GGA-PBEsol predicts that the band of the skeletal bend at CH bonded to two C and Ir (mixed with the antisymmetric Ir-C stretch of CH bonded to two C and Ir; skeletal bend at Ir bonded to four C and O; the 4th highest in wavenumber of 4 such; one mode per cell) at the reacting site after the step O-H* + Ir(MeCp)(chd) → O-Ir(chd)* + MeCpH (chd = 1,3-cyclohexadiene) on α-cristobalite SiO2(101) with 4.9 single silanols per nm² (1.6 nm² cell) (remark: not checked against measurements; the product may have lower forms; rough, from few k-points) has a per-cell infrared absorption intensity summed over x and y in the surface plane of 3.9 km/mol.